Calculated properties

compound, case, theory, remark, mean d(cation–F) for 1-coordinate F at the surface [Å], ⟨q_Bader⟩ for surface F coordinated by 1 cation [e], average surface M–F_2c bond length [Å], average Bader charge of 2-fold coordinated surface F [e], average surface M–F_3c bond length [Å], average Bader charge of 3-fold coordinated surface F [e]
"substrate-free Hf0.5Zr0.5O2 film 2 cation layers thick, cut parallel to the (101) plane of the tetragonal P42/nmc crystal", "3.6 × 3.6 × 5.2 Å cell setting, Hf/Zr ordered in alternate layers, 4 O removed per 45 Å² of each surface and 2 F added per atom removed", r2SCAN+rVV10, "not checked against measurements; the film left that phase as it relaxed, and what it became depends on the search; the phase may yet survive in DFT", 1.87, -0.64, 2.15, -0.74, 2.21, -0.77